Q: What does PBEsol give for ordered Mg0.4Cd0.6Te in I-4m2 (+0.8% uniaxial strain along [100])?
A: The volume is 33.9 Å³ per atom.